First-principles data

Crystal  Symmetry  Case  Method  Remark  Defect formation enthalpy ΔH<sub>f</sub> [eV]
WTe2  -  neutral W-on-Te antisite in a sheet, 36-atom cell, Te-rich  DFT-PBE  -  4.71
RuNiGeSi  P2<sub>1</sub>  neutral Si-on-Ge antisite defect (Si<sub>Ge</sub>), relative to the pure elements, supercell of 32 atoms  DFT-r2SCAN  -  -0.71
Ga<sub>5</sub>Al<sub>2</sub>PAs<sub>6</sub>  R3m  neutral As monovacancy (V<sub>As</sub>) (site 1 of 6), relative to the pure elements, supercell of 42 atoms  DFT (LDA)  -  3.28
WSSe  P-3m1  neutral Se-on-S antisite defect (Se<sub>S</sub>), relative to the pure elements, supercell of 24 atoms  PBE+D3(BJ)  -  0.56
Ti<sub>5</sub>CN<sub>4</sub>  R-3m  neutral N monovacancy (V<sub>N</sub>) (site 2 of 2), relative to the pure elements, supercell of 40 atoms  DFT-PBEsol  -  2.84
InGa<sub>3</sub>Se<sub>3</sub>S  P3m1  neutral Se-on-S antisite defect (Se<sub>S</sub>), relative to the pure elements, supercell of 32 atoms  PBE+D3(BJ)  -  0.22
In4Te3  R-3m  neutral In vacancy (next to 3 In and 3 Te), 28-atom cell, In-rich  DFT-r2SCAN  doubtful  0.50
BaTiS<sub>3</sub> (barium titanium sulfide)  Pm  neutral S monovacancy (V<sub>S</sub>) (5-fold site), relative to the pure elements, supercell of 30 atoms  DFT-PBE  -  0.85